{"formula": "(111)-oriented bixbyite Y2O3 with a bare surface", "case": "surface Y atom (bonded to 5 O, and to O of the adsorbate; 1.0 Å below the adsorbate-free surface's top heavy atom) beside intact adsorbed MoO2Cl2, coverage 0.52 per nm²", "xc": "r2SCAN ΔSCF on r2SCAN+rVV10 geometries", "remark": "its lab check passed, but had no case like this; partly dissociated, with a bond stretched by over 18%; its calibration, in a metal, may not carry over; at best metastable, as a reacted form is lower; less sure for a transition metal in a compound", "core-level Y 3d5/2 binding energy (from the vacuum level of the adsorbate-free surface, calibrated to one measured line) [eV]": 161.24}